{"formula": "β-Si3N4(0001) surface terminated with 6.0 NH2 and 6.0 NH per nm²", "case": "band of the twist of NH2 bonded to Hf and Si (mixed with the rock of NH2 bonded to Hf and Si; Si-N stretch of NH2 bonded to Si; the 2nd highest in wavenumber of 3 such; one mode per cell) at the reacting site after the step N-H* + HfBr4 → N-HfBr3* + HBr, 1.5 nm² surface cell", "xc": "GGA-PBEsol", "remark": "not checked against measurements; the product may have lower forms; rough, from few k-points", "sum of the two in-plane components of the infrared intensity per cell [km/mol]": 130}
{"formula": "Si(110), with one H on each top Si atom", "case": "etch step (*Si)(*SiH)2Si(CH3) + HF(g) → (*Si)(*SiH)SiF(CH3) + *SiH2 (HF breaking the Si-Si chain bond), 1.25 nm² cell", "xc": "HSE06-D3(BJ)//r2SCAN+rVV10 with a ωB97M-V cluster correction", "remark": "r2SCAN+rVV10 missed its lab check on barriers", "ΔE‡ relative to the adsorbed reactants [eV]": 2.23, "ΔETS vs. isolated reactants [eV]": 2.08, "reverse barrier height [eV]": 1.95}
{"formula": "reaction Ru(cymene)(chd)* + O* → Ru(cyclo[CH2CHCHCHCHCH])(cymene)* + OH* on Ru(10-11)", "case": "chd: 1,3-cyclohexadiene, cymene: p-cymene", "xc": "harmonic transition-state theory on optB88-vdW//rev-vdW-DF2", "remark": "the same calculation in rev-vdW-DF2 missed its lab check on barriers; an adsorbate's ring lies on the surface, and has nearly left its metal", "log10(k_rev/s⁻¹) at 300 °C, per site at unit coverages": -25.0}
{"formula": "amine-functionalized monoclinic HfO2(001) (3.8 bridging NH2 per nm², 3.8 bridging OH per nm²)", "case": "band of the symmetric N-H stretch of weakly hydrogen-bonded NH2 bonded to two Hf (2 modes per cell) at the reacting site after the step N-H* + HfCl4 → N-HfCl3* + HCl, 1.1 nm² surface cell", "xc": "r2SCAN+rVV10", "remark": "the product may have lower forms", "mean length of the bonds involved in the stretch [Å]": 1.017, "Cartesian IFC between the bonded atoms in the bond direction [eV/Å²]": 39.8, "hydrogen-bonding distance r(H···Cl) [Å]": 2.46}